Calculated properties

- tetragonal CdIn₂O₄ (cadmium indate) (I4₁/amd, No. 141), substitutional Ag on the Cd site (AgCd), 1 of 4 replaced: TASK total magnetization of the cell 1 Bohr magnetons, maximum atom-resolved spin moment 0.370 Bohr magnetons
- tetragonal MgK₂Cl₂I₂ (I4/mmm, No. 139), substitutional Te on the Cl site (TeCl), 1 of 10 replaced: DFT-r2SCAN total magnetization of the cell 1 Bohr magnetons, maximum atom-resolved spin moment 0.468 Bohr magnetons